Simulation summary

r²SCAN+rVV10 predicts that the reaction Mg-O + H2O → Mg-OH + H-O of one molecule with one Mg-O bond in amorphous phase of MgSiO<sub>3</sub> (at one 2.35 Å bond picked as typical, with the attacked Mg bonded to 6 O, and the leaving O to 1 Si and 3 Mg at angles of 79°, 113° and 126° to the bond, in the product) (remark: a learned potential made the glass; other bonds change too; the molecule falls apart with no barrier) has a leaving-group distance d(Mg–O_lg) at the attacked Mg of 3.08 angstrom, a distance between the attacked Mg and the O of the molecule of 2.11 angstrom, an O(molecule)–H(transferred) distance of 1.36 angstrom and a distance between the leaving O and the transferred H of 1.07 angstrom.